Simulation summary

AlBiSn2 (P-3, trigonal) | r2SCAN+rVV10 | ΔHf: 0.04 eV/atom
MnO (C2/c, monoclinic) | r2SCAN | ΔHf: -1.87 eV/atom; vs expt.: MnO (rock-salt, Fm-3m): formation enthalpy -384.8 kJ/mol (298 K)
HMnN (P4/nmm, tetragonal) | r2SCAN+rVV10 | ΔHf: -0.43 eV/atom
Al2CaF9K (C2221, orthorhombic) | HSE06 | theoretical band-gap energy: 9.75 eV
PdSc2O4 (Pbcn) | r2SCAN | net magnetic moment μ: 0.00 μB/atom
CaCO3 (P63/mmc), (10-11) surface | r2SCAN | ionization energy: 5.98 eV
Zn3Sc2N4 (R-3m) | r2SCAN | density: 5.54 g/cm³ | decomposition energy (negative if stable): 0 meV atom⁻¹ | atomisation energy per atom: 4.50 eV/atom
V11As12 (R-3), double counting: fixed, kelvin: 600 | PBEsol+DMFT at 600 K with a fixed double counting | magnetic-ion contribution to the states at the poorer edge of the DMFT gap (0 if there is no gap or a wide band sets it): 0.00 %